We ran HSEsol on the (11-20) surface of Sn2GeSeTe2 [P3m1] (8.5 Å film) and found that its ionization potential is 5.14 eV. We ran LDA on the (11-20) surface of RbLaCl4 (rubidium lanthanum chloride) [R-3m] (10.2 Å film) and found that its ionization potential is 7.05 eV. When the (10-10) surface of Al6SbP2As3 [P31m] (12.0 Å film) is calculated with PBEsol, the ionization potential is 5.40 eV. When an isolated sheet of hexagonal GaTe [P63/mmc] (2 layers) is calculated with PBE+D3(BJ), the ionization potential is 4.89 eV. Experiment gives GaTe (C2/m) an ionisation energy of 4.95 eV. We ran PBE0@PBE on the (10-10) surface of wurtzite ZnS [P63mc] (13.3 Å film) and found that its ionization potential is 7.23 eV. In experiments on ZnS (phase not stated), the ionisation energy is 7.6 eV. We ran PBEsol on the (11-20) surface of SnSi2Ge3 [P3m1] (8.1 Å film, hydrogen-capped) and found that its ionization potential is 4.53 eV. We ran r2SCAN on the (100) surface of ZrO2 (zirconium oxide) [P42/nmc] (7.2 Å film) and found that its ionization potential is 6.18 eV. When the (11-20) surface of TiSiC2 [P3m1] (6.4 Å film) is calculated with WC, the ionization potential is 4.35 eV.